DFT results

amorphous In-Ga mixed oxide with a molar In-to-Ga ratio of 3:1, O atom (bonded to 3 In; 2.85 Å from the defect) at an O vacancy holding two H (charge +2; as one H on metal and a hydroxyl; the missing O was bonded to 1 In and 2 Ga; nearest metals Ga at 1.7 Å, Ga at 2.2 Å, In at 2.4 Å, In at 3.2 Å and Ga at 3.4 Å) / DFT-r2SCAN (remark: such values missed their lab check; a learned potential made the glass; includes a lasting rearrangement of the glass) / quadrupole coupling C_Q of ¹⁷O: 5.43 MHz / field-gradient asymmetry η: 0.20